Calculated properties

[HSE06 on r2SCAN geometries] amorphous gallium zinc oxide with an atomic Ga:Zn ratio of 1:5, Zn atom (bonded to 4 O at 1.96 to 2.01 Å) (the lower in coupling of 2 such), quenched structure 7, no defects (remark: such values missed their lab check; a learned potential made the glass): ⁶⁷Zn NMR quadrupolar coupling parameter C_Q = -11.5 MHz
[LAK on r2SCAN geometries] amorphous gallium zinc oxide with an atomic Ga:Zn ratio of 1:2, Zn atom (with a share of the trapped electrons; neighbours O at 2.02, 2.03 and 2.16 Å; nearest metal Zn at 2.34 Å; 2.7 Å from the defect) at interstitial H (charge -1; as a hydroxyl; nearest metals Zn at 2.4 Å, Zn at 2.4 Å, Zn at 2.4 Å, Zn at 2.7 Å and Ga at 2.9 Å) (remark: such values missed their lab check; a learned potential made the glass; it may ionize in a larger cell; metals trap two of the electrons, and in HSE06 such forms are almost never as stable as charge +1; includes a lasting rearrangement of the glass): ⁶⁷Zn NMR quadrupolar coupling parameter C_Q = -21.3 MHz, quadrupolar asymmetry parameter ηQ = 0.68
[r²SCAN] amorphous gallium zinc oxide with an atomic Ga:Zn ratio of 2:1, Zn atom (bonded to 5 O; 3.81 Å from the defect) at interstitial H (charge +1; as a hydroxyl; nearest metals Ga at 2.4 Å, Zn at 2.5 Å, Ga at 2.5 Å, Ga at 2.6 Å and Zn at 3.3 Å) (remark: such values missed their lab check; a learned potential made the glass): ⁶⁷Zn NMR quadrupolar coupling parameter C_Q = -23.2 MHz, quadrupolar asymmetry parameter ηQ = 0.72
[HSE06 on r2SCAN geometries] amorphous indium zinc oxide with an atomic In:Zn ratio of 1:2, Zn atom (bonded to 3 O; to 4 O without the defect; 3.00 Å from the defect) at an O vacancy (charge +2; the missing O was bonded to 2 In and 2 Zn; nearest metals Zn at 2.3 Å, Zn at 2.3 Å, In at 2.7 Å, In at 3.0 Å and Zn at 3.0 Å) (remark: such values missed their lab check; a learned potential made the glass): ⁶⁷Zn NMR quadrupolar coupling parameter C_Q = 51.7 MHz
[r²SCAN] amorphous indium zinc oxide with an atomic In:Zn ratio of 1:5, Zn atom (bonded to 5 O; 3.96 Å from the defect) at an O vacancy (charge 0; the missing O was bonded to 4 Zn; nearest metals Zn at 1.7 Å, Zn at 1.7 Å, Zn at 1.8 Å, Zn at 2.4 Å and Zn at 3.2 Å) (remark: such values missed their lab check; a learned potential made the glass; the sign means little, as η is near 1): ⁶⁷Zn NMR quadrupolar coupling parameter C_Q = 21.5 MHz, quadrupolar asymmetry parameter ηQ = 0.93
[r²SCAN] amorphous phase of In-Ga-Zn-O with 2:1:3 cation stoichiometry, Zn atom (bonded to 4 O; 3.04 Å from the defect) at an O vacancy holding one H (charge +1; as H on metal; the missing O was bonded to 2 In and 1 Ga; nearest metals In at 2.1 Å, In at 2.3 Å, Ga at 2.7 Å, Zn at 3.0 Å and Ga at 3.2 Å) (remark: such values missed their lab check; a learned potential made the glass; includes a lasting rearrangement of the glass): ⁶⁷Zn NMR quadrupolar coupling parameter C_Q = 24.0 MHz, quadrupolar asymmetry parameter ηQ = 0.89
[LAK on r2SCAN geometries] amorphous In-Zn oxide (In:Zn = 1:3), Zn atom (bonded to 4 O; 2.44 Å from the defect) (the higher in coupling of 2 such) at an O vacancy holding two H (charge +2; as one H on metal and a hydroxyl; the missing O was bonded to 3 In and 1 Zn; nearest metals Zn at 1.7 Å, In at 2.0 Å, In at 2.6 Å, In at 3.0 Å and In at 3.6 Å) (remark: such values missed their lab check; a learned potential made the glass): ⁶⁷Zn NMR quadrupolar coupling parameter C_Q = 25.5 MHz
[HSE06 on r2SCAN geometries] amorphous phase of In-Ga-Zn-O with 1:3:6 cation stoichiometry, Zn atom (bonded to 4 O; 3.18 Å from the defect) at an O vacancy (charge +2; the missing O was bonded to 1 Ga and 3 Zn; nearest metals Zn at 2.0 Å, Zn at 2.0 Å, Ga at 2.2 Å, Zn at 2.8 Å and Ga at 3.0 Å) (remark: such values missed their lab check; a learned potential made the glass; includes a lasting rearrangement of the glass): ⁶⁷Zn NMR quadrupolar coupling parameter C_Q = -19.8 MHz
[LAK on r2SCAN geometries] amorphous In-Ga-Zn oxide (In:Ga:Zn = 1:1:4), Zn atom (bonded to 4 O; 3.63 Å from the defect) at an O vacancy with one H 2.9 Å away (charge -1; as H on metal; the missing O was bonded to 4 Zn; the metals nearest to the vacant site are Zn at 1.1 Å, Zn at 1.6 Å, Zn at 2.2 Å, Zn at 3.2 Å and Zn at 3.3 Å) (remark: such values missed their lab check; a learned potential made the glass; metals trap two of the electrons, and in HSE06 such forms are almost never as stable as charge +1; includes a lasting rearrangement of the glass): ⁶⁷Zn NMR quadrupolar coupling parameter C_Q = -20.8 MHz
[HSE06 on r2SCAN geometries] amorphous gallium zinc oxide with an atomic Ga:Zn ratio of 1:1, Zn atom (bonded to 4 O; 2.28 Å from the defect) at interstitial H (charge -1; as H on metal; nearest metals Zn at 1.7 Å, Zn at 1.8 Å, Zn at 2.3 Å, Zn at 2.4 Å and Zn at 2.7 Å) (remark: such values missed their lab check; a learned potential made the glass; usually not the lowest form at this charge; includes a lasting rearrangement of the glass): ⁶⁷Zn NMR quadrupolar coupling parameter C_Q = 12.3 MHz